At the r²SCAN level, YbNiB4 (Pbam) shows a lightness in the CIE L*a*b* color space of 70, a CIE a* of 5, a b* value of 3 and a metric chroma C*_ab of 6.
At the r²SCAN level, AgZr4S8 (R-3m) shows a reflectivity for light of wavelength 450 nm of 34 %, a reflectivity for light of wavelength 550 nm of 34 %, a reflectivity for light of wavelength 633 nm of 30 % and a reflectivity for light of wavelength 650 nm of 28 %.
At the r2SCAN+U level, Zn3Mn2Si4O14 (C2/c) shows an average volume per atom of 11.3 Å³/atom.
According to r2SCAN+rVV10 shifted to the HSE06 gap, BaGdCuSeS2 (Cmcm) has a refractive index along the a axis at 589 nm of 2.68, a refractive index along the b axis at 589 nm of 2.58 and an index of refraction along c at a wavelength of 589 nm of 2.69.